DFT results

Crystal	Symmetry	Case	Functional	Result
Cs3B6H12S4Br	P63mc	at 300 K	r2SCAN	four-phonon percentage of the total scattering rate of heat-carrying phonons 11; percentage of κ_lat carried by phonon coherences 24
tetragonal Ag₆GeO₈S	No. 141	at a temperature of 300 K	r2SCAN	four-phonon percentage of the total scattering rate of heat-carrying phonons 12; percentage of κ_lat carried by phonon coherences 31
Ag3Ge5P6	I-43m	at 300 K	r2SCAN	four-phonon percentage of the total scattering rate of heat-carrying phonons 24; percentage of κ_lat carried by phonon coherences 43
orthorhombic Ca₆CoC₂N₇	No. 18	at a temperature of 600 K	r2SCAN	four-phonon percentage of the total scattering rate of heat-carrying phonons 11
KAgCO3	Ibca	at 300 K	r2SCAN	four-phonon percentage of the total scattering rate of heat-carrying phonons 18; percentage of κ_lat carried by phonon coherences 15
monoclinic Ba₅B₄O₁₀F₂	No. 15	at a temperature of 300 K	r2SCAN	four-phonon percentage of the total scattering rate of heat-carrying phonons 12; percentage of κ_lat carried by phonon coherences 47
triclinic MgS₂O₇	No. 2	at a temperature of 300 K	r2SCAN	four-phonon percentage of the total scattering rate of heat-carrying phonons 10; percentage of κ_lat carried by phonon coherences 9
trigonal RbCrS₂O₈	No. 147	at a temperature of 600 K	r²SCAN+U	four-phonon percentage of the total scattering rate of heat-carrying phonons 25; percentage of κ_lat carried by phonon coherences 26
barite (BaSO₄)	-	at a temperature of 300 K	r2SCAN	four-phonon percentage of the total scattering rate of heat-carrying phonons 19; percentage of κ_lat carried by phonon coherences 26
rhombohedral KInC₂O₆	No. 148	at a temperature of 300 K	r2SCAN	four-phonon percentage of the total scattering rate of heat-carrying phonons 9; percentage of κ_lat carried by phonon coherences 7
monoclinic PrSO₄Cl	No. 14	at a temperature of 300 K	r2SCAN	four-phonon percentage of the total scattering rate of heat-carrying phonons 15; percentage of κ_lat carried by phonon coherences 28
tavorite-type FeSO₄F	No. 15	at a temperature of 600 K	r²SCAN+U	four-phonon percentage of the total scattering rate of heat-carrying phonons 16; percentage of κ_lat carried by phonon coherences 19